First-principles data

Crystal	Space group	System	Theory	D(E) averaged from about 0.2 eV below to about 0.2 eV above E_F [states/eV per atom]
Ag3CuNi2Sn2	P-4m2	+1.6% biaxial strain in the (001) plane, other dimensions held	r2SCAN	0.420
cubic lanthanum titanium trioxide	-	at a pressure of 3 GPa	LDA	0.388